Relaxed structures from a DFT study of S on Ag's site at the 1/2⟨110⟩ edge dislocation in Ag (Fm-3m)

They can include metastable forms and reference structures, such as a clean host or a free molecule. Learned potentials proposed many of the starting structures, and made any amorphous part.

The defect in the perfect supercell (Ag287S), relaxed in PBEsol with the first 48 atoms held:
288
Lattice="22.9323 0 0 11.4661 21.0646 0 0 0 9.93" pbc="T T T"
Ag 5.733 7.022 0
Ag 8.6 7.022 0
Ag 11.466 7.022 0
Ag 14.333 7.022 0
Ag 10.033 2.341 0.828
Ag 18.633 9.362 0.828
Ag 21.499 9.362 0.828
Ag 24.366 9.362 0.828
Ag 21.499 16.384 0.828
Ag 8.6 4.681 1.655
Ag 11.466 4.681 1.655
Ag 20.066 11.703 1.655
Ag 22.932 11.703 1.655
Ag 10.033 0 2.483
Ag 7.166 7.022 2.483
Ag 10.033 7.022 2.483
Ag 12.899 7.022 2.483
Ag 21.499 14.043 2.483
Ag 17.199 9.362 3.31
Ag 20.066 9.362 3.31
Ag 22.932 9.362 3.31
Ag 25.799 9.362 3.31
Ag 10.033 4.681 4.138
Ag 21.499 11.703 4.138
Ag 5.733 7.022 4.965
Ag 8.6 7.022 4.965
Ag 11.466 7.022 4.965
Ag 14.333 7.022 4.965
Ag 10.033 2.341 5.793
Ag 18.633 9.362 5.793
Ag 21.499 9.362 5.793
Ag 24.366 9.362 5.793
Ag 21.499 16.384 5.793
Ag 8.6 4.681 6.62
Ag 11.466 4.681 6.62
Ag 20.066 11.703 6.62
Ag 22.932 11.703 6.62
Ag 10.033 0 7.448
Ag 7.166 7.022 7.448
Ag 10.033 7.022 7.448
Ag 12.899 7.022 7.448
Ag 21.499 14.043 7.448
Ag 17.199 9.362 8.275
Ag 20.066 9.362 8.275
Ag 22.932 9.362 8.275
Ag 25.799 9.362 8.275
Ag 10.033 4.681 9.103
Ag 21.499 11.703 9.103
Ag 5.731 0.002 -0.001
Ag 8.6 0 0
Ag 11.466 0 0.003
Ag 14.331 0 0.003
Ag 20.059 0 0.001
Ag 17.199 7.021 0.001
Ag 20.066 7.022 -0.001
Ag 25.799 7.023 0
Ag 8.599 14.045 0.003
Ag 22.931 14.043 0
Ag 25.796 14.042 0
Ag 28.661 14.039 0.002
Ag 28.664 21.062 0.003
Ag 1.431 2.339 0.824
Ag 4.3 2.34 0.827
Ag 7.167 2.342 0.827
Ag 12.898 2.34 0.831
Ag 15.764 2.337 0.831
Ag 18.632 2.338 0.829
Ag 21.498 2.338 0.828
Ag 7.167 9.361 0.83
Ag 10.032 9.361 0.83
Ag 12.898 9.361 0.828
Ag 15.765 9.364 0.827
Ag 27.234 9.364 0.827
Ag 10.033 16.379 0.834
Ag 12.912 16.379 0.83
Ag 15.773 16.382 0.826
Ag 18.637 16.384 0.826
Ag 24.364 16.383 0.827
Ag 27.227 16.381 0.831
Ag 30.086 16.376 0.832
Ag 2.865 4.678 1.653
Ag 5.735 4.681 1.655
Ag 14.332 4.681 1.656
Ag 17.201 4.677 1.656
Ag 20.067 4.681 1.654
Ag 22.931 4.682 1.653
Ag 8.599 11.702 1.657
Ag 11.464 11.704 1.655
Ag 14.331 11.703 1.655
Ag 17.2 11.702 1.653
Ag 25.797 11.7 1.655
Ag 28.664 11.702 1.655
Ag 11.467 18.725 1.656
Ag 14.331 18.725 1.654
Ag 17.199 18.726 1.654
Ag 20.067 18.725 1.655
Ag 22.933 18.724 1.654
Ag 25.8 18.723 1.657
Ag 28.667 18.722 1.659
Ag 31.525 18.723 1.666
Ag 1.428 0.001 2.479
Ag 4.3 0 2.48
Ag 7.166 0.001 2.482
Ag 12.897 0 2.484
Ag 15.761 -0.001 2.485
Ag 18.633 -0.001 2.485
Ag 21.496 0.009 2.492
Ag 4.299 7.021 2.481
Ag 15.766 7.021 2.483
Ag 18.632 7.022 2.482
Ag 21.499 7.022 2.482
Ag 24.364 7.022 2.482
Ag 10.032 14.045 2.483
Ag 12.902 14.043 2.483
Ag 15.768 14.043 2.48
Ag 18.634 14.043 2.481
Ag 24.365 14.042 2.482
Ag 27.229 14.041 2.483
Ag 30.095 14.039 2.484
Ag 2.867 2.339 3.31
Ag 5.733 2.341 3.309
Ag 8.599 2.341 3.31
Ag 11.464 2.341 3.311
Ag 14.33 2.341 3.313
Ag 17.197 2.34 3.314
Ag 20.063 2.344 3.314
Ag 22.932 2.345 3.312
Ag 5.733 9.362 3.31
Ag 8.6 9.362 3.312
Ag 11.466 9.362 3.311
Ag 14.333 9.362 3.311
Ag 11.47 16.385 3.304
Ag 14.339 16.383 3.312
Ag 17.204 16.385 3.307
Ag 20.068 16.385 3.31
Ag 22.932 16.383 3.309
Ag 25.797 16.383 3.31
Ag 28.66 16.381 3.316
Ag 31.53 16.382 3.305
Ag 4.301 4.682 4.137
Ag 7.168 4.681 4.137
Ag 12.899 4.682 4.138
Ag 15.765 4.681 4.138
Ag 18.632 4.684 4.138
Ag 21.499 4.681 4.138
Ag 24.367 4.684 4.138
Ag 7.165 11.7 4.138
Ag 10.033 11.704 4.138
Ag 12.9 11.701 4.137
Ag 15.767 11.703 4.137
Ag 18.633 11.702 4.137
Ag 24.364 11.703 4.138
Ag 27.231 11.702 4.139
Ag 12.9 18.726 4.134
Ag 15.768 18.726 4.136
Ag 18.634 18.725 4.137
Ag 21.499 18.724 4.138
Ag 24.364 18.724 4.138
Ag 27.23 18.723 4.14
Ag 30.098 18.723 4.141
Ag 32.965 18.724 4.137
Ag 0.002 0.002 4.97
Ag 2.871 0.003 4.959
Ag 5.735 0.002 4.965
Ag 8.6 0.001 4.966
Ag 11.464 -0.001 4.965
Ag 14.328 -0.001 4.968
Ag 17.193 0.001 4.964
Ag 20.063 -0.001 4.971
Ag 17.2 7.023 4.964
Ag 20.067 7.022 4.964
Ag 22.932 7.022 4.964
Ag 25.799 7.022 4.965
Ag 8.6 14.039 4.963
Ag 11.469 14.041 4.962
Ag 14.335 14.045 4.961
Ag 17.202 14.043 4.963
Ag 20.068 14.044 4.964
Ag 22.933 14.043 4.966
Ag 25.799 14.043 4.966
Ag 28.665 14.045 4.966
Ag 1.437 2.346 5.791
Ag 4.303 2.343 5.792
Ag 7.167 2.342 5.793
Ag 12.898 2.341 5.794
Ag 15.764 2.342 5.795
Ag 18.63 2.342 5.793
Ag 21.499 2.34 5.793
Ag 7.167 9.362 5.794
Ag 10.033 9.362 5.793
Ag 12.9 9.362 5.793
Ag 15.767 9.363 5.792
Ag 27.233 9.363 5.794
Ag 10.036 16.375 5.782
Ag 12.899 16.386 5.79
Ag 15.771 16.385 5.79
Ag 18.635 16.384 5.791
Ag 24.366 16.383 5.793
Ag 27.232 16.384 5.795
Ag 30.104 16.383 5.796
Ag 2.868 4.682 6.62
Ag 5.735 4.684 6.62
Ag 14.332 4.682 6.622
Ag 17.201 4.681 6.62
Ag 20.068 4.68 6.62
Ag 22.933 4.682 6.619
Ag 8.601 11.701 6.622
Ag 11.465 11.702 6.621
Ag 14.332 11.706 6.619
Ag 17.2 11.703 6.619
Ag 25.798 11.703 6.62
Ag 28.666 11.706 6.622
Ag 11.472 18.726 6.609
Ag 14.331 18.726 6.616
Ag 17.198 18.726 6.619
Ag 20.066 18.725 6.622
Ag 22.931 18.724 6.621
Ag 25.799 18.723 6.622
Ag 28.667 18.724 6.621
Ag 31.532 18.724 6.619
Ag 1.446 0.009 7.442
Ag 4.305 0.003 7.444
Ag 7.168 0.001 7.449
Ag 15.759 0.002 7.45
Ag 18.62 0.005 7.445
Ag 21.5 0.005 7.441
Ag 4.298 7.02 7.448
Ag 15.767 7.02 7.448
Ag 18.634 7.023 7.447
Ag 21.5 7.023 7.446
Ag 24.365 7.023 7.446
Ag 10.034 14.046 7.447
Ag 12.901 14.046 7.446
Ag 15.768 14.047 7.444
Ag 18.634 14.044 7.445
Ag 24.365 14.042 7.448
Ag 27.232 14.045 7.448
Ag 12.895 0 7.45
Ag 30.101 14.045 7.451
Ag 2.872 2.345 8.273
Ag 5.736 2.342 8.276
Ag 8.601 2.341 8.275
Ag 11.466 2.341 8.277
Ag 14.33 2.341 8.28
Ag 17.194 2.342 8.278
Ag 20.063 2.337 8.277
Ag 22.933 2.339 8.273
Ag 5.732 9.361 8.276
Ag 8.6 9.361 8.277
Ag 11.466 9.362 8.276
Ag 14.333 9.363 8.274
Ag 11.473 16.384 8.274
Ag 14.334 16.387 8.273
Ag 17.201 16.384 8.273
Ag 20.066 16.384 8.273
Ag 22.932 16.384 8.276
Ag 25.801 16.382 8.276
Ag 28.669 16.384 8.277
Ag 31.532 16.382 8.278
Ag 4.303 4.681 9.103
Ag 7.168 4.681 9.102
Ag 12.899 4.681 9.104
Ag 15.765 4.681 9.104
Ag 18.633 4.681 9.102
Ag 21.499 4.681 9.101
Ag 24.366 4.682 9.1
Ag 7.166 11.702 9.105
Ag 10.033 11.702 9.105
Ag 12.899 11.703 9.104
Ag 15.767 11.703 9.101
Ag 18.633 11.702 9.101
Ag 24.364 11.703 9.103
Ag 27.23 11.703 9.102
Ag 12.908 18.727 9.099
Ag 15.764 18.727 9.101
Ag 18.631 18.725 9.101
Ag 21.499 18.724 9.103
Ag 24.368 18.723 9.104
Ag 27.235 18.722 9.104
Ag 30.092 18.722 9.106
S 32.968 18.724 9.102
Ag 0 0.002 9.927
Ag 2.863 0 9.928
Ag 22.932 7.023 9.929
Ag 11.469 14.047 9.928
Ag 14.339 14.042 9.927
Ag 17.203 14.043 9.926
Ag 20.066 14.044 9.929
